When an O atom (bonded to 2 In, 1 Ga and 1 Zn; 3.50 Å from the defect) at interstitial H (charge -1; as H on metal; nearest metals In at 1.8 Å, In at 2.1 Å, In at 2.8 Å, Ga at 3.1 Å and In at 3.2 Å) in amorphous InGaZnO_x (In/Ga/Zn molar ratio 2/1/1) is calculated with r2SCAN meta-GGA (remark: not checked against measurements; a learned potential made the glass; usually not the lowest form at this charge; without the cell's charged background, about 0.2 eV higher per unit of positive charge; with the core hole its sign may differ), the initial-state O 1s core-level shift (CLS) from the mean O binding energy in the defect-free film is 0.10 eV and the initial-state chemical shift of the O 1s XPS binding energy from the same atom's defect-free value is -0.29 eV.

We ran PBEsol (partly with r²SCAN force constants) + T-matrix and Boltzmann transport on P on O's site in monoclinic HfO2 (P21/c) (threefold O site, charge -1, P relaxed off the site, no free-carrier scattering, 1e20 defects/cm³, 300 K, relaxation-time approximation) (remark: the same calculation in r2SCAN missed its lab check on dopants that give free carriers; the defect's scattering is probably a little low; the host's anharmonic force constants fit less well than usual) and found that its vibrational frequency below which modes carry 50% of the phonon heat flux is 2.0 THz and its phonon mean free path at 50% cumulative thermal conductivity is 35 nm.

We ran HSE06 ΔSCF on r²SCAN+rVV10 geometries on a surface O atom (bonded to H and Ge, and to In of the adsorbate; 0.3 Å above the adsorbate-free surface's top heavy atom) beside reacted InMe3 (split into C2H6In (on O) and CH3 (on Ge)) on (2×1)-reconstructed Ge(100) surface with one Ge–OH and one Ge–H per dimer, all Ge–OH on the same side of the row (surface concentration Γ = 0.78 nm⁻²) (remark: its lab check passed, but had no case like this; other products may be lower) and found that its EB(O 1s) (adsorbate-free surface E_vac = 0, calibrated to one experimental line) is 536.80 eV.

When the reaction Ti(cyclo[CCHCHCHCH])(N(CH3)2)3* → Ti(N(CH3)2)3* + cyclo[CCHCHCHCH]* on Si/Ti-terminated C54-TiSi2(131) (axes a < b < c) is calculated with r²SCAN+rVV10//rev-vdW-DF2 (remark: this method puts whole depositions too far uphill; an adsorbate's ring lies on the surface, and has nearly left its metal), the reaction energy for separately adsorbed reactants and products is -2.04 eV.